Calculated properties

optB88-vdW//r2SCAN+rVV10 predicts that the reaction LaCp3 → La(C5H5)2* + C5H5* (LaCp3 = tris(cyclopentadienyl)lanthanum) on TiN (100), bare (1.16 nm² cell) (remark: r2SCAN+rVV10 missed its lab check on barriers; crowded by its periodic images; the path was followed in a higher electronic state) has an activation barrier (from the adsorbed state) of 0.47 eV and a transition-state energy (relative to the separated reactants) of -0.83 eV.